formula & space group & system & theory & remark & electron effective mass [m_e] & lab value \\
\hline
beryllium bismuth titanium oxide BeBi$_{2}$TiO$_{6}$ & P4mm & - & LDA & - & 0.29 & - \\
sodium lanthanum gold oxide NaLaAu$_{4}$O$_{8}$ & I-4 & - & PBE+D3 & - & 2.52 & - \\
Al$_{4}$P$_{3}$As & P-4m2 & +1.5% biaxial strain in the (001) plane & LDA+SOC & doubtful & 0.34 & - \\
SiO$_{2}$ & Cc & - & rev-vdW-DF2 & - & 0.53 & SiO2 (amorphous): electron mass 0.5 m_e (film, tunnelling effective mass, thermally grown thin oxide, Fowler-Nordheim tunnelling) \\
LuAlP2 & P3m1 & - & PBE & - & 0.50 & - \\
scandium yttrium aluminum nitride Sc$_{2}$Y$_{2}$AlN$_{5}$ & C2/m & - & mBJ & - & 0.36 & - \\
In2Ga3AsN4 & P1 & +1.6% uniaxial strain along [001] & PBE & doubtful: the gap is so narrow that the bands may be inverted & 0.03 & - \\
Si$_{5}$GeN$_{8}$ & Cc & - & r²SCAN & - & 0.50 & - \\
Zr$_{2}$N$_{2}$O & I4/mmm & - & PBE & doubtful & 0.34 & - \\
thallium aluminum hydride TlAlH$_{4}$ & I4/mcm & +4.5% biaxial strain in the (001) plane, other dimensions held & GLLB-SC & - & 0.35 & - \\
HfZrN$_{2}$Br$_{2}$ & - & nanosheet, +6% uniaxial strain in its plane, at right angles to a shortest lattice vector, other dimensions held & r²SCAN & - & 0.59 & - \\
GeHf2O6 & C222 & - & PBE+U & - & 0.67 & - \\